DFT results

| Crystal | Symmetry | System | Method | Result |
|---|---|---|---|---|
| CaSr2Sb2 | P-3m1 | - | vdW-DF3-opt1 | lowest optical phonon at the zone centre (negative if imaginary) 70.31 cm⁻¹ |
| AgCuZnAl intermetallic | F-43m, cubic | - | HSE | lowest optical phonon at the zone centre (negative if imaginary) 112.0 cm⁻¹ |
| Hf3Zn2In intermetallic | P4/mmm, tetragonal | - | HSE | lowest optical phonon at the zone centre (negative if imaginary) 61.04 cm⁻¹ |
| lithium barium aluminum antimonide LiBaAlSb2 | I-4m2, tetragonal | - | GGA-PBEsol | lowest optical phonon at the zone centre (negative if imaginary) 67.43 cm⁻¹; mean lattice thermal conductivity at 300 K 1.842 W/(m K); lattice thermal conductivity across the c axis at 300 K 2.031 W/(m K); lattice thermal conductivity along the c axis at 300 K 1.463 W/(m K); mean lattice thermal conductivity at 300 K with a single isotope of each element 1.855 W/(m K) |
| CuAu-type copper indium disulfide | - | under biaxial strain of +1% in the (001) plane, other dimensions fixed | HSE | lowest optical phonon at the zone centre (negative if imaginary) 69.49 cm⁻¹ |
| CaInCrF6 | P312 | on the lattice of CaInVF6 | SevenNet-l3i5 (machine-learned potential) | lowest optical phonon at the zone centre (negative if imaginary) 36.60 cm⁻¹ |
| Zn4SnTe5 | I4/mmm | - | MACE-MPA-0 (machine-learned potential) | lowest optical phonon at the zone centre (negative if imaginary) -48.38 cm⁻¹ |
| CuCo2Al3 intermetallic | P4/mmm, tetragonal | in the AgCo2Al3 lattice | GGA-PBEsol | lowest optical phonon at the zone centre (negative if imaginary) 96.45 cm⁻¹ |